First-principles data

| compound | symmetry | functional | remark | result |
|---|---|---|---|---|
| triclinic Ge2SnSi2C3 | P1, No. 1 | r2SCAN | - | mean distance from Sn to its 2 nearest neighbours 2.233 Å |
| Ba2Sr2PBr5 | Immm | vdW-DF-cx | doubtful: it includes the strain energy of another functional's geometry | energy of mixing from Sr4PBr5 and Ba4PBr5 in the C2/m structure -17.28 meV/atom |